Calculated properties

Task: estimate the r2SCAN result for LiOsO3 in R-3c.
Answer: basal-plane hole effective mass 1.1 m₀ and effective mass of holes in the c direction 0.98 m₀

Task: estimate the r2SCAN+rVV10 result for Cs2CdBr4 in P21/c.
Answer: distance between the nearest cadmium and bromine atoms 2.58 Å and distance between the nearest cesium and bromine atoms 3.56 Å

Q: What does r2SCAN give for Gd3Pd7P4 in C2/m?
A: The Gd 5d orbital occupancy per atom is 2.1, the mean energy of the filled gadolinium 5d states measured from the Fermi level is -3.13 eV, the Gd 4f orbital occupancy per atom is 7.1, the mean energy of the filled gadolinium 4f states measured from the Fermi level is -5.17 eV, the Pd 4d orbital occupancy per atom is 9.2 and the mean energy of the filled palladium 4d states measured from the Fermi level is -3.42 eV.

Q: What does r2SCAN give for EuAl2S4 in Cccm?
A: The ratio of bulk modulus to shear modulus is 1.55, the longitudinal acoustic velocity is 4.73 km/s, the transverse wave speed c_T is 2.79 km/s, the Debye velocity is 3.09 km/s, the characteristic Debye temperature Θ is 323 K and the minimal lattice thermal conductivity (k_min) is 0.71 W/m-K.